Computed values

According to r²SCAN, K2Pb(OH)6 in R-3 has a stiffness matrix element C15 of -1.6 GPa.
At the r²SCAN level, CuPdTeO6 in C2/c shows an abs(m_spin) on Cu (SOC) of 0.69 μ_B.